Calculated properties

HSE06 run on O2_i molecule in a-In-Ga-Zn-O at an In:Ga:Zn atomic ratio of 1:2:1 (remark: a learned potential made the glass; not checked against measurements, and a related check on crystals missed) finished: std. dev. of the (0/-2) CTL over sites bordering voids = 0.19 eV, std. dev. of the (0/-1) CTL over sites bordering voids = 0.28 eV, std. dev. of the (-1/-2) CTL over sites bordering voids = 0.25 eV